DFT results

According to DD-PBE0 on HSE06 geometries, C on Si's site next to O on C's site in 4H-SiC (P63mc) (4H polytype, charge +1, spin 1/2, on the hexagonal site of C and the quasi-cubic site of Si, about Cs symmetry, nucleus: Si with 4 C at 1.87 to 1.93 Å, 3.04 Å from the atom with the most spin, mean of 2 alike) (remark: the isotropic part lacks core polarization) has an isotropic hyperfine interaction with the ²⁹Si nucleus of -15.1 MHz and an anisotropic ²⁹Si hyperfine constant b (A∥ = a + 2b) of -2.19 MHz.